RPBE//rev-vdW-DF2 predicts that the reaction Al(hfac)(CH3)2* → Al(hfac)(CH3)* + CH3* on Ru(0001) (hfac: hexafluoroacetylacetonate) has an energy of the transition state relative to the gas-phase reactant of 0.26 eV.

RPBE//rev-vdW-DF2 gives the reaction Rh(C2H4)2(Cp)* → Rh(cyclo[CCHCHCHCH])(C2H4)2* + H* on Rh(111) precovered with 5.7 NH per nm² (1.57 nm² cell) (remark: any barrier to entering the layer is left out) an energy of the transition state relative to the gas-phase reactant of 1.65 eV.

RPBE//rev-vdW-DF2 predicts that Al(CH₃)₃* → Al(CH₃)₂* + CH₃* on Mo(110) precovered with 5.3 Br atoms/nm² (1.12 nm² cell) (remark: the layer rearranges into a higher form than its reference, and a lower one may exist) has an energy of the transition state relative to the gas-phase reactant of 0.86 eV.

r2SCAN+rVV10//rev-vdW-DF2 predicts that *AlHI₂ → *AlI₂ + *H on the Al/Ir-terminated IrAl(110) facet (remark: the same calculation in rev-vdW-DF2 missed its lab check) has an energy of the transition state relative to the gas-phase reactant of -3.49 eV.

RPBE//rev-vdW-DF2 predicts that the reaction Al(iPr-amd)(CH3)2* → Al(CH3)2* + iPr-amd* on Al-terminated θ-CuAl2(001) (iPr-amd: N,N'-diisopropylacetamidinate) (remark: the top lies below the separated reactants or products) has an energy of the transition state relative to the gas-phase reactant of 1.11 eV.

RPBE//rev-vdW-DF2 gives the bond scission of adsorbed POF₃ that gives PF₃* and O* on iridium (111) an energy of the transition state relative to the gas-phase reactant of 0.59 eV.

optB88-vdW//rev-vdW-DF2 predicts that the decomposition of adsorbed HCl to Cl and H adatoms on Si-terminated tetragonal-phase MoSi₂(112) already carrying 9.7 N adatoms per square nanometer (1.24 nm² cell) (remark: the same calculation in rev-vdW-DF2 missed its lab check on clean surfaces' barriers; the layer has a lower arrangement that the search missed; the barrier may be too high, as the path starts above the reactants' lowest state; the surface itself rearranges; may include a further rebuilding of the surface) has an energy of the transition state relative to the gas-phase reactant of 0.11 eV and an energy of the transition state less that on the clean surface, both relative to the gas of 0.16 eV.

rev-vdW-DF2 predicts that AlH₂F_ad → AlH₂_ad + F_ad on Al-terminated γ-TiAl (110) (remark: this method missed its lab check) has an energy of the transition state relative to the gas-phase reactant of -1.38 eV.

optB88-vdW//rev-vdW-DF2 gives the reaction Al(CH3CH(CH2)CH3)2(CH3)* → Al(CH3CH(CH2)CH3)2* + CH3* on Al-terminated Al3Ta(110) (remark: the same calculation in rev-vdW-DF2 missed its lab check) an energy of the transition state relative to the gas-phase reactant of -0.99 eV.

RPBE//rev-vdW-DF2 gives NiAl(110), Al/Ni-terminated: cyclo[CH₂CH₂CH₂CHCH]* → cyclo[CH₂CH₂CHCHCH]* + H* an energy of the transition state relative to the gas-phase reactant of 1.71 eV.

RPBE//rev-vdW-DF2 gives dissociation of adsorbed SiBr₂I₂ into SiBr₂I* and I* on Si-terminated C54 TiSi₂(111) an energy of the transition state relative to the gas-phase reactant of 0.70 eV.